First-principles data

[HSE06 ΔSCF on r²SCAN geometries] amorphous InGaZnO4 quenched at 3 K/ps, In atom (neighbours O at 2.06, 2.10, 2.16, 2.28 and 2.29 Å; H at 1.95 Å; nearest metal Ga at 2.99 Å; 1.95 Å from the defect) at an O vacancy holding one H (charge +1; as H on metal; the missing O was bonded to 3 In and 1 Zn; nearest metals In at 2.1 Å, In at 2.1 Å, In at 2.5 Å, Zn at 2.7 Å and Ga at 3.1 Å) (remark: not checked against measurements; a learned potential made the glass; without the cell's charged background, about 0.2 eV higher per unit of positive charge): core-electron binding energy shift ΔCEBE of In 3d from the In mean in the defect-free film = -0.30 eV
[HSE06 ΔSCF on r²SCAN geometries] a-In–Ga–Zn–O with cation ratio In:Ga:Zn = 4:1:1, In atom (neighbours O at 2.07, 2.07, 2.13, 2.16 and 2.42 Å; nearest metal In at 3.31 Å; 2.84 Å from the defect) at interstitial H (charge +1; as a hydroxyl; nearest metals In at 2.7 Å, In at 2.7 Å, In at 2.8 Å, In at 3.0 Å and In at 3.1 Å) (remark: not checked against measurements; a learned potential made the glass; the structure isn't a minimum in HSE06; includes a lasting rearrangement of the glass; without the cell's charged background, about 0.2 eV higher per unit of positive charge): core-electron binding energy shift ΔCEBE of In 3d from the In mean in the defect-free film = 0.31 eV
[PBEsol ΔSCF on r²SCAN geometries] bixbyite indium sesquioxide (Ia-3, cubic), P_In, charge +2, on the In site with 6 O at 2.13 to 2.23 Å, atom: In with 6 O at 2.08 to 2.60 Å, 3.8 Å from the defect (remark: such values missed their lab check, which had only other elements): In 3d binding energy shift with respect to the corresponding site in the pristine bulk = 0.92 eV, In 3d XPS chemical shift vs. the mean of all indium sites in the defect-free crystal = 0.93 eV
[LAK ΔSCF on r²SCAN geometries] a-In–Ga–Zn–O with cation ratio In:Ga:Zn = 4:2:3, In atom (with a share of the trapped electrons; neighbours O at 2.10, 2.25 and 2.25 Å; nearest metal Zn at 2.67 Å; 2.65 Å from the defect) at interstitial H (charge -1; as a hydroxyl; nearest metals Zn at 2.5 Å, In at 2.5 Å, In at 2.5 Å, In at 2.7 Å and Zn at 2.9 Å) (remark: not checked against measurements; a learned potential made the glass; it may ionize in a larger cell; metals trap two of the electrons, and in HSE06 such forms are almost never as stable as charge +1; without the cell's charged background, about 0.2 eV higher per unit of positive charge): core-electron binding energy shift ΔCEBE of In 3d from the In mean in the defect-free film = -0.49 eV
[PBEsol ΔSCF on HSE06 geometries] In0.5Al0.5As/In0.5Ga0.5As(001) with the In0.5Al0.5As coherently strained to the substrate, In atom (bonded to 4 As at 2.62 Å; 2.2 Å into the In0.5Ga0.5As from the interface) in a stack (remark: atoms' shifts narrowly missed their lab check; one small model of the interface; the alloy is an ordered stand-in): ΔEB(In 3d) referenced to the average line position inside the In0.5Ga0.5As = 0.02 eV, ΔEB(In 3d, initial state) relative to the In0.5Ga0.5As interior mean = 0.01 eV, final-state contribution to the In 3d core-level shift relative to the mean line inside the In0.5Ga0.5As = 0.01 eV
[HSE06 ΔSCF on r²SCAN geometries] a-In–Ga–Zn–O with cation ratio In:Ga:Zn = 2:1:1, In atom (neighbours O at 2.07, 2.10, 2.15, 2.19 and 2.40 Å; nearest metal Zn at 3.31 Å; 3.0 Å from the defect) at interstitial H (charge +1; as a hydroxyl; nearest metals Zn at 2.3 Å, Zn at 2.3 Å, In at 2.6 Å, Ga at 2.8 Å and In at 3.0 Å) (remark: not checked against measurements; a learned potential made the glass; without the cell's charged background, about 0.2 eV higher per unit of positive charge): core-electron binding energy shift ΔCEBE of In 3d from the In mean in the defect-free film = 0.69 eV
[r²SCAN ΔSCF] a-In–Ga–Zn–O with cation ratio In:Ga:Zn = 2:1:2, In atom (with a share of the trapped electrons; neighbours O at 2.13, 2.17, 2.24 and 2.41 Å; nearest metal Zn at 2.53 Å; 2.88 Å from the defect) at interstitial H (charge -1; as a hydroxyl; nearest metals Zn at 2.6 Å, In at 2.7 Å, In at 2.7 Å, Zn at 2.9 Å and In at 2.9 Å) (remark: not checked against measurements; a learned potential made the glass; it may ionize in a larger cell; metals trap two of the electrons, and in HSE06 such forms are almost never as stable as charge +1; without the cell's charged background, about 0.2 eV higher per unit of positive charge): core-electron binding energy shift ΔCEBE of In 3d from the In mean in the defect-free film = -0.76 eV
[LAK ΔSCF on r²SCAN geometries] amorphous In-Ga-Zn oxide (In:Ga:Zn = 1:3:2), In atom (with a share of the trapped electrons; neighbours O at 2.06, 2.17, 2.24 and 2.43 Å; nearest metal Ga at 2.57 Å; 4.96 Å from the defect) at an O vacancy holding one H (charge -1; as H on metal; the missing O was bonded to 2 Ga and 1 Zn; nearest metals Zn at 1.9 Å, Ga at 2.0 Å, Ga at 2.7 Å, Ga at 3.2 Å and In at 3.4 Å) (remark: not checked against measurements; a learned potential made the glass; metals trap two of the electrons, and in HSE06 such forms are almost never as stable as charge +1; without the cell's charged background, about 0.2 eV higher per unit of positive charge): core-electron binding energy shift ΔCEBE of In 3d from the In mean in the defect-free film = -0.50 eV
[r²SCAN ΔSCF] a-In–Ga–Zn–O with cation ratio In:Ga:Zn = 3:1:2, In atom (neighbours O at 2.08, 2.13, 2.27, 2.29 and 2.32 Å; H at 1.95 Å; nearest metal Zn at 3.18 Å; 1.95 Å from the defect) at an O vacancy holding one H (charge +1; as H on metal; the missing O was bonded to 4 In; nearest metals In at 2.1 Å, In at 2.3 Å, In at 2.3 Å, In at 2.5 Å and Ga at 3.5 Å) (remark: not checked against measurements; a learned potential made the glass; without the cell's charged background, about 0.2 eV higher per unit of positive charge): core-electron binding energy shift ΔCEBE of In 3d from the In mean in the defect-free film = 0.27 eV